First-principles data

Task: estimate the r2SCAN+rVV10 result for the band of the symmetric C-H stretch of CH3 bonded to Hf (one mode per cell) at the reacting site after the step O-H* + HfCp2Me2 → O-Hf(C5H5)2Me* + CH4 on α-cristobalite SiO2(101) slab bearing 4.9 single silanols (≡Si-OH) per square nanometer of surface (1.6 nm² supercell) (remark: such values missed their lab check in r2SCAN+rVV10; the product may have lower forms).
Answer: harmonic wavenumber 2971 cm-1, anharmonic wavenumber (Morse estimate) 2841 cm-1 and harmonic wavenumber with D in place of H 2128 cm-1